Computed values

gas-phase dissociative ionization e⁻ + Hf(NMe2)3(OMe) → Hf(NMe2)3⁺ + OCH3 + 2 e⁻ by r2SCAN-D4//ωB97X-D3(BJ) (remark: not checked against measurements) → thermodynamic threshold (T = 0 K) 10.28 eV
bare W(110), reaction HfCp(NMe2)3 → Hf(C5H5)(NMe2)2* + NMe2* (HfCp(NMe2)3 = (cyclopentadienyl)tris(dimethylamido)hafnium) at a full inhibitor layer of acetylacetone (enol) (bound by Hacac → C5H7O2* + ½ H2; 2.7 per nm²), 1.48 nm² cell, gas at 10 Pa by transition-state theory on rev-vdW-DF2//r2SCAN+rVV10 (remark: not checked against measurements; from a constrained structure, not a true saddle; the final products' energy is unknown; with estimated vibrations) → log10 of the net rate per site in s⁻¹ at 150 °C, ignoring competing reactions -72.5, log10 of the net rate per site in s⁻¹ at 250 °C, ignoring competing reactions -60.0, log10 of the net rate per site in s⁻¹ at 350 °C, ignoring competing reactions -51.5
a C dangling bond (backed by three C, a C on a Si site of the top layer) near the interface of SiO2 on the polar faces of 4H-SiC (model 4), 0.9 Å into the 4H-SiC from interface 1, the Si face, (0001), of 4H-SiC against SiO2, total charge 0, reaction: C-H + H2O → C-OH + H2 by r2SCAN+rVV10 + transition-state theory with a kT/h prefactor (remark: one path at one site in one model; the products have a lower arrangement; not checked against measurements) → log10 k$_{r}$ (s⁻¹, ZPE-corrected, T = 125 °C) -8.3, log10 k$_{r}$ (s⁻¹, ZPE-corrected, T = 400 °C) 0.6
one Ca atom on free-standing pristine monolayer 1H-NbS2, at the transition state for passing through by rev-vdW-DF2 → structural deformation energy of the sheet 5.45 eV
Si in place of one Cu atom 1.2 Å below the Cu(110) surface by RPBE on rescaled rev-vdW-DF2 geometries (remark: the same calculation in rev-vdW-DF2 missed its lab check on pure metals) → formation energy of substitutional Si on the Cu site (referenced to the elemental solids) -0.31 eV, segregation energy relative to the equivalent site 3.7 Å below the surface (negative if this site is favored) -0.12 eV
Cl_O defect in a-In-Zn-O (In/Zn = 1/3), Fermi level at the conduction band minimum, against ½Cl2 and ½O2 by DD-PBE0 (remark: a learned potential made the glass; not checked against measurements; some sites trap no further electrons) → standard deviation of the formation energy over sites, charge state +1 0.47 eV
reaction 2 Ni(tmeda)Cl2(g) + 4/3 SiH2I2(g) → Ni2Si(s) + 2 tmeda(g) + 1/3 SiCl4(g) + 4/3 I2(g) + 8/3 HCl(g), tmeda: tetramethylethylenediamine by CCSD(T) with measured sublimation enthalpies and rev-vdW-DF2's formation energy of the solid → change in enthalpy on reaction, ΔH, at 298 K 2.00 eV
H_i defect in amorphous In-Ga-Zn oxide, cation ratio In:Ga:Zn = 1:3:2, charge -1, with H bonded to Ga at 1.58 Å, and 2.54 Å from the nearest O by r2SCAN meta-GGA (remark: a learned potential made the glass; this method's wavenumbers just missed their lab check) → highest harmonic wavenumber of H 1819 cm^-1, Bader charge of the hydrogen atom -0.42 e